Relaxed structures from a DFT study of an ordered monolayer of the sulfonic acid C8H18O3S (R-SO3H → RSO3* + ½ H2, R = octyl) on bare Al(111)

They can include metastable forms, forms that only their symmetry keeps from distorting, and reference structures, such as a clean host or a free molecule. Many lattices were held, and may come from another functional. Learned potentials proposed many of the starting structures, and made any amorphous part.

A slab (12 Al, 8 C, 17 H, 3 O and 1 S atoms), relaxed in rev-vdW-DF2 with the first 6 atoms held:
41
Lattice="-4.2304 -2.4424 0 0 -4.8848 0 0 0 42" pbc="T T F"
Al -2.82 -3.257 1
Al 0 -3.257 1
Al -1.41 -0.814 1
Al -1.41 -4.071 3.303
Al -2.82 -1.628 3.303
Al 0 -1.628 3.303
Al -2.782 -4.874 5.705
Al -4.223 -2.48 5.705
Al -1.438 -2.424 5.729
Al -4.229 -5.7 7.922
Al -2.821 -3.278 8.222
Al -1.391 -0.804 8.254
O -2.74 -3.11 10.176
O -1.496 -0.994 10.234
S -2.567 -1.805 10.9
O -3.809 -5.965 11.086
H -0.975 -2.742 12.323
C -1.94 -2.249 12.506
H -3.128 -4.041 12.61
H -1.776 -1.289 13.024
C -2.925 -3.156 13.239
H -3.891 -2.633 13.365
H -1.405 -4.086 14.473
C -2.387 -3.59 14.604
H -3.526 -5.425 14.716
H -2.192 -2.698 15.231
C -3.338 -4.53 15.34
H -0.091 -1.591 15.455
H -1.843 -5.459 16.6
C -2.825 -4.96 16.714
H -3.966 -6.795 16.851
H -2.634 -4.061 17.33
C -3.779 -5.889 17.461
H -0.533 -2.95 17.566
H -2.297 -1.931 18.731
C -3.27 -6.301 18.842
H -0.223 -0.795 19.032
H -3.063 -5.394 19.438
C -0.013 -4.758 19.599
H -0.976 -4.247 19.764
H -3.847 -2.609 20.584

A slab (12 Al, 8 C, 17 H, 3 O and 1 S atoms), relaxed in rev-vdW-DF2 with the first 6 atoms held:
41
Lattice="-4.2304 -2.4424 0 0 -4.8848 0 0 0 42" pbc="T T F"
Al -2.82 -3.257 1
Al 0 -3.257 1
Al -1.41 -0.814 1
Al -1.41 -4.071 3.303
Al -2.82 -1.628 3.303
Al 0 -1.628 3.303
Al -2.789 -4.873 5.7
Al -4.228 -2.479 5.701
Al -1.443 -2.423 5.73
Al -4.229 -5.703 7.917
Al -2.821 -3.281 8.219
Al -1.391 -0.806 8.247
O -2.736 -3.111 10.175
O -1.499 -0.991 10.229
S -2.569 -1.804 10.894
O -3.814 -5.97 11.078
H -0.971 -2.725 12.321
C -1.94 -2.239 12.502
H -3.123 -4.033 12.61
H -1.783 -1.275 13.017
C -2.919 -3.148 13.238
H -3.885 -2.625 13.368
H -1.403 -4.087 14.468
C -2.379 -3.582 14.602
H -3.531 -5.409 14.721
H -2.174 -2.692 15.227
C -3.334 -4.514 15.343
H -0.084 -1.569 15.464
H -1.836 -5.448 16.593
C -2.816 -4.947 16.714
H -3.964 -6.777 16.853
H -2.619 -4.049 17.33
C -3.766 -5.876 17.465
H -0.517 -2.933 17.587
H -2.267 -1.925 18.708
C -3.239 -6.298 18.837
H -0.192 -0.793 19.024
H -3.028 -5.396 19.438
C -4.198 -7.208 19.6
H -0.926 -4.257 19.796
H -3.778 -2.632 20.571

A slab (12 Al, 8 C, 17 H, 3 O and 1 S atoms), relaxed in rev-vdW-DF2 with the first 6 atoms held:
41
Lattice="-4.2304 -2.4424 0 0 -4.8848 0 0 0 42" pbc="T T F"
Al -2.82 -3.257 1
Al 0 -3.257 1
Al -1.41 -0.814 1
Al -1.41 -4.071 3.303
Al -2.82 -1.628 3.303
Al 0 -1.628 3.303
Al -2.819 -4.918 5.743
Al -0.031 -4.86 5.707
Al -1.382 -2.415 5.709
Al -2.826 -3.237 7.93
Al -0.024 -3.229 8.237
Al -1.397 -5.67 8.279
O -4.073 -5.681 10.19
O -1.619 -5.664 10.261
S -2.861 -6.189 10.917
O -2.855 -2.744 11.095
H -2.889 -4.349 12.348
C -2.946 -5.432 12.527
H -0.861 -3.138 12.601
H -2.038 -5.772 13.054
C -0.001 -3.396 13.243
H -0.021 -4.494 13.37
H -0.082 -1.616 14.477
C -0.135 -2.714 14.605
H -2.295 -2.797 14.685
H -3.505 -5.426 15.247
C -1.434 -3.079 15.321
H -1.49 -4.179 15.432
H -1.523 -1.324 16.584
C -1.575 -2.424 16.695
H -3.735 -2.512 16.806
H -0.706 -2.702 17.322
C -2.863 -2.798 17.425
H -2.916 -3.899 17.528
H -2.949 -5.938 18.697
C -2.984 -2.153 18.807
H -0.924 -4.721 18.975
H -2.101 -2.424 19.412
C -0.025 -0.111 19.55
H -0.059 -1.201 19.714
H -0.092 -4.506 20.534

A slab (28 Al, 16 C, 34 H, 6 O and 2 S atoms), relaxed in rev-vdW-DF2 with the first 14 atoms held:
86
Lattice="-9.8709 -2.4424 0 0 -4.8848 0 0 0 42" pbc="T T F"
Al -7.051 -5.699 1
Al -4.23 -5.699 1
Al -8.461 -3.257 1
Al -5.641 -3.257 1
Al -2.82 -3.257 1
Al 0 -3.257 1
Al -1.41 -0.814 1
Al -8.461 -6.513 3.303
Al -7.051 -4.071 3.303
Al -4.23 -4.071 3.303
Al -1.41 -4.071 3.303
Al -5.641 -1.628 3.303
Al -2.82 -1.628 3.303
Al 0 -1.628 3.303
Al -8.461 -4.921 5.623
Al -5.686 -4.867 5.641
Al -2.8 -4.906 5.576
Al -0.023 -4.868 5.65
Al -4.256 -2.478 5.58
Al -7.04 -2.431 5.624
Al -1.375 -2.424 5.6
Al -4.235 -5.768 7.832
Al -2.811 -3.272 7.838
Al -8.472 -3.279 7.885
Al -7.048 -5.77 8.182
Al -9.86 -5.681 8.198
Al -5.61 -3.312 8.191
Al -1.447 -0.824 8.193
O -6.935 -5.648 10.132
O -5.645 -3.547 10.128
O -0.152 -3.381 10.192
O -1.469 -0.569 10.174
O -2.578 -3.309 10.696
S -1.346 -4.08 10.777
S -6.254 -4.621 10.991
H -4.346 -1.123 11
C -4.865 -5.42 11.78
O -7.12 -4.093 12.016
H -4.213 -4.577 12.066
H -9.683 -3.672 12.163
C -1.008 -4.346 12.502
H -8.744 -2.246 12.598
H -5.917 -2.219 12.645
C -9.68 -2.784 12.818
H -1.947 -4.798 12.867
H -0.924 -3.332 12.932
H -3.398 -2.452 12.998
C -5.281 -1.384 12.979
H -5.89 -5.657 13.668
C -4.048 -1.917 13.716
H -8.546 -5 14.055
H -3.453 -1.062 14.095
C -9.741 -3.21 14.291
H -4.955 -3.712 14.521
H -0.837 -1.282 14.473
H -7.637 -3.604 14.615
C -8.604 -4.128 14.734
H -9.757 -7.194 14.936
C -4.394 -2.833 14.892
H -2.461 -3.804 14.971
H -5.082 -2.304 15.581
C -3.158 -3.296 15.665
H -7.567 -6.396 15.954
H -2.611 -2.41 16.042
C -8.763 -4.606 16.177
H -9.729 -5.139 16.284
H -4.018 -5.118 16.463
H -6.663 -4.991 16.531
C -7.629 -5.523 16.634
C -3.464 -4.233 16.835
H -1.537 -5.212 16.864
H -8.824 -3.732 16.855
H -4.145 -3.725 17.545
C -2.207 -4.695 17.576
H -1.648 -3.809 17.93
H -6.554 -2.919 17.858
C -7.785 -6.016 18.074
H -8.747 -6.553 18.171
H -3.056 -1.631 18.431
C -6.636 -2.037 18.516
H -5.673 -1.501 18.472
H -7.853 -5.144 18.751
C -2.511 -0.73 18.758
H -1.589 -1.062 19.262
H -3.138 -5.103 19.507
H -6.772 -2.4 19.547

A slab (28 Al, 16 C, 34 H, 6 O and 2 S atoms), relaxed in rev-vdW-DF2 with the first 14 atoms held:
86
Lattice="-9.8709 -2.4424 0 0 -4.8848 0 0 0 42" pbc="T T F"
Al -7.051 -5.699 1
Al -4.23 -5.699 1
Al -8.461 -3.257 1
Al -5.641 -3.257 1
Al -2.82 -3.257 1
Al 0 -3.257 1
Al -1.41 -0.814 1
Al -8.461 -6.513 3.303
Al -7.051 -4.071 3.303
Al -4.23 -4.071 3.303
Al -1.41 -4.071 3.303
Al -5.641 -1.628 3.303
Al -2.82 -1.628 3.303
Al 0 -1.628 3.303
Al -8.473 -4.912 5.581
Al -5.675 -4.864 5.604
Al -2.811 -4.88 5.605
Al -0.029 -4.877 5.585
Al -4.233 -2.475 5.597
Al -7.027 -2.422 5.622
Al -1.419 -2.438 5.659
Al -8.48 -3.294 7.825
Al -4.244 -5.715 7.851
Al -9.866 -5.746 8.09
Al -7.071 -5.696 8.07
Al -5.617 -3.283 8.135
Al -2.856 -3.31 8.085
Al -1.427 -0.813 8.073
O -7.022 -5.864 10.04
O -0.175 -3.168 10.162
O -5.701 -3.049 10.154
O -1.426 -1.045 10.209
O -2.646 -3.179 10.278
S -1.397 -2.466 10.643
S -6.858 -2.293 10.743
O -8.071 -3.072 10.85
H -5.317 -4.913 11.832
H -4.267 -1.403 12.2
C -1.303 -2.455 12.431
C -6.381 -1.83 12.389
H -0.07 -0.696 12.389
C -5.192 -5.773 12.515
H -9.043 -4.617 12.646
H -1.286 -3.517 12.729
H -7.297 -6.244 12.786
H -2.259 -2.013 12.757
H -6.228 -2.78 12.93
C -0.103 -1.656 12.932
H -4.026 -3.471 13.66
C -5.121 -5.316 13.973
H -3.012 -4.835 14.142
H -6.085 -4.834 14.235
H -8.887 -6.889 14.26
C -3.992 -4.353 14.327
C -0.14 -1.393 14.439
H -5.054 -1.318 14.635
H -7.899 -3.41 14.67
H -1.104 -0.918 14.708
C -8.869 -2.919 14.884
H -0.103 -2.344 15.004
H -2.962 -2.082 15.617
C -4.095 -3.919 15.789
H -5.078 -3.429 15.944
H -7.796 -5.571 16.103
H -2.007 -3.473 16.14
C -2.991 -2.98 16.264
H -4.111 -4.819 16.433
C -8.924 -2.516 16.357
H -0.024 -4.468 16.564
H -6.817 -2.07 16.595
C -7.792 -6.458 16.767
H -8.903 -3.42 16.994
H -2.008 -0.707 17.586
C -3.168 -2.55 17.72
H -4.152 -2.056 17.828
H -6.712 -4.169 17.961
C -7.877 -5.997 18.223
H -1.079 -2.108 18.157
C -2.064 -1.615 18.209
H -8.849 -5.496 18.386
H -3.211 -3.448 18.364
H -5.762 -5.555 18.533
C -6.74 -5.054 18.618
H -7.877 -1.996 18.887
H -2.226 -1.299 19.251
H -6.845 -4.701 19.655

A slab (28 Al, 16 C, 34 H, 6 O and 2 S atoms), relaxed in rev-vdW-DF2 with the first 14 atoms held:
86
Lattice="-9.8709 -2.4424 0 0 -4.8848 0 0 0 42" pbc="T T F"
Al -7.051 -5.699 1
Al -4.23 -5.699 1
Al -8.461 -3.257 1
Al -5.641 -3.257 1
Al -2.82 -3.257 1
Al 0 -3.257 1
Al -1.41 -0.814 1
Al -8.461 -6.513 3.303
Al -7.051 -4.071 3.303
Al -4.23 -4.071 3.303
Al -1.41 -4.071 3.303
Al -5.641 -1.628 3.303
Al -2.82 -1.628 3.303
Al 0 -1.628 3.303
Al -8.446 -4.873 5.626
Al -5.666 -4.918 5.586
Al -2.779 -4.865 5.601
Al -9.868 -2.484 5.625
Al -4.209 -2.47 5.579
Al -7.093 -2.424 5.641
Al -1.431 -2.425 5.66
Al -4.225 -5.722 7.826
Al -5.653 -3.318 7.839
Al -9.865 -5.736 7.88
Al -7.019 -5.734 8.213
Al -8.45 -3.309 8.238
Al -2.863 -3.289 8.18
Al -1.406 -0.825 8.2
O -7.04 -5.923 10.147
O -2.89 -3.082 10.108
O -1.488 -1.054 10.136
O -8.338 -3.132 10.189
S -2.47 -1.884 10.923
H -5.767 -3.501 11.02
S -7.643 -2.1 11.035
O -3.589 -1.112 11.417
H -0.726 -3.147 11.834
C -6.242 -2.886 11.807
H -5.557 -2.053 12.038
O -8.506 -6.433 12.056
C -1.551 -2.565 12.278
H -0.341 -0.823 12.692
H -7.267 -4.536 12.77
H -2.259 -3.261 12.764
H -4.734 -4.788 12.968
C -6.604 -3.699 13.045
C -1.051 -1.477 13.225
H -1.902 -0.847 13.542
C -5.329 -4.226 13.71
H -7.164 -3.061 13.752
H -4.701 -3.368 14.022
H -9.373 -5.123 14.14
C -0.374 -2.081 14.457
H -6.269 -5.948 14.628
H -3.774 -1.373 14.761
C -5.6 -5.115 14.923
H -1.068 -2.788 14.954
H -9.126 -2.741 14.952
C -4.318 -5.68 15.534
C -9.803 -3.457 15.458
H -6.153 -4.54 15.692
H -3.648 -4.843 15.813
H -0.811 -0.422 15.782
H -8.276 -4.7 16.342
H -5.213 -2.527 16.479
H -2.71 -2.801 16.572
C -9.103 -4.047 16.681
C -4.549 -1.684 16.756
H -7.891 -2.3 17.085
H -9.804 -4.711 17.223
C -3.252 -2.232 17.352
H -5.096 -5.996 17.529
C -8.552 -2.994 17.641
H -2.591 -1.387 17.622
H -9.384 -2.373 18.026
H -4.13 -3.976 18.326
H -6.92 -4.172 18.422
C -3.477 -3.122 18.573
C -7.779 -3.594 18.815
H -2.529 -3.526 18.963
H -8.421 -4.327 19.337
H -6.635 -1.804 19.312
H -3.964 -2.561 19.388
C -7.282 -2.545 19.809
H -8.126 -6.881 20.258
H -6.705 -3.003 20.628

A slab (16 Al, 8 C, 17 H, 3 O and 1 S atoms), relaxed in rev-vdW-DF2 with the first 8 atoms held:
45
Lattice="2.8203 4.8848 0 -2.8203 4.8848 0 0 0 42" pbc="T T F"
Al 0 1.628 1
Al -1.41 4.071 1
Al 1.41 4.071 1
Al 0 6.513 1
Al 0 3.257 3.303
Al -1.41 5.699 3.303
Al 1.41 5.699 3.303
Al 0 8.141 3.303
Al -2.814 4.875 5.652
Al -0.026 4.899 5.699
Al -1.397 7.324 5.652
Al 1.393 7.336 5.674
Al 0.017 1.612 7.928
Al 1.457 4.056 7.943
Al -1.388 4.044 8.315
Al 0.014 6.524 8.34
O -1.21 4.157 10.242
O -0.164 6.392 10.27
S -0.588 5.217 11.118
H 0.145 1.343 11.436
O 0.483 4.717 11.943
C -1.934 5.796 12.133
H -2.371 4.879 12.565
H -1.038 7.671 12.698
C -1.476 6.789 13.195
H -0.656 2.698 13.423
H -0.69 6.328 13.819
C 0.169 2.348 14.072
H 0.942 4.32 14.446
H -0.223 1.479 14.636
C 0.56 3.467 15.037
H -1.455 4.22 15.271
H 1.397 3.13 15.678
C -0.597 3.943 15.917
H 0.136 5.964 16.162
H -0.951 3.108 16.552
C -0.227 5.135 16.802
H 0.587 1.029 17.021
H 0.626 4.859 17.452
C -1.381 5.639 17.671
H -0.63 7.674 17.92
H -1.741 4.814 18.313
C -0.987 6.834 18.54
H 0.987 2.314 19.144
H -0.171 6.565 19.232

A slab (16 Al, 8 C, 17 H, 3 O and 1 S atoms), relaxed in rev-vdW-DF2 with the first 8 atoms held:
45
Lattice="-5.6405 0 0 0 -4.8848 0 0 0 42" pbc="T T F"
Al -2.82 -3.257 1
Al 0 -3.257 1
Al -4.23 -0.814 1
Al -1.41 -0.814 1
Al -4.23 -4.071 3.303
Al -1.41 -4.071 3.303
Al -2.82 -1.628 3.303
Al 0 -1.628 3.303
Al -1.397 -2.452 5.641
Al -2.836 -0.009 5.633
Al -5.609 -4.848 5.694
Al -4.264 -2.408 5.663
Al -2.843 -3.265 7.894
Al -1.412 -0.845 7.898
Al -0.029 -3.248 8.193
Al -4.199 -0.827 8.215
O -5.621 -3.442 10.147
O -4.267 -0.608 10.185
S -5.356 -4.724 10.889
O -0.908 -0.616 11.151
H -3.665 -2.44 11.749
H -2.592 -3.82 12.05
C -3.478 -3.285 12.434
C -4.683 -4.219 12.456
H -5.55 -3.742 12.945
H -4.476 -0.279 12.988
H -2.187 -0.959 13.343
H -1.136 -2.302 13.74
C -3.248 -2.779 13.865
C -2.081 -1.81 14.04
H -4.176 -2.283 14.216
H -3.108 -3.644 14.543
H -0.874 -4.377 15.029
H -5.485 -0.866 15.442
C -1.963 -1.307 15.481
C -0.79 -0.357 15.715
H -2.906 -0.797 15.763
H -1.877 -2.172 16.168
H -5.163 -2.946 16.681
C -0.688 -4.733 17.153
H -4.183 -4.338 17.188
H -1.623 -4.204 17.417
C -5.131 -3.806 17.371
H -0.621 -0.71 17.842
H -5.1 -3.412 18.398

A slab (16 Al, 8 C, 17 H, 3 O and 1 S atoms), relaxed in rev-vdW-DF2 with the first 8 atoms held:
45
Lattice="-5.6405 0 0 0 -4.8848 0 0 0 42" pbc="T T F"
Al -2.82 -3.257 1
Al 0 -3.257 1
Al -4.23 -0.814 1
Al -1.41 -0.814 1
Al -4.23 -4.071 3.303
Al -1.41 -4.071 3.303
Al -2.82 -1.628 3.303
Al 0 -1.628 3.303
Al -4.218 -2.454 5.641
Al -0.017 -0.01 5.634
Al -2.791 -4.85 5.692
Al -1.445 -2.41 5.662
Al -0.025 -3.265 7.894
Al -4.232 -0.846 7.898
Al -2.851 -3.251 8.199
Al -1.381 -0.829 8.211
O -2.8 -3.447 10.154
O -1.435 -0.606 10.181
S -2.519 -4.725 10.896
O -3.703 -0.623 11.178
H -0.831 -2.428 11.742
H -5.386 -3.799 12.035
C -0.633 -3.271 12.425
C -1.831 -4.214 12.455
H -2.696 -3.743 12.952
H -1.614 -0.272 12.986
H -4.972 -0.949 13.336
H -3.928 -2.296 13.735
C -0.4 -2.766 13.857
C -4.871 -1.799 14.033
H -1.327 -2.268 14.208
H -0.262 -3.631 14.535
H -3.645 -4.378 15.028
C -4.756 -1.299 15.474
H -2.632 -0.878 15.452
C -3.575 -0.359 15.716
H -0.054 -0.78 15.752
H -4.68 -2.164 16.161
H -2.288 -2.963 16.695
C -3.482 -4.735 17.155
H -1.333 -4.366 17.222
H -4.414 -4.195 17.409
C -2.278 -3.822 17.388
H -3.434 -0.713 17.845
H -2.258 -3.426 18.415
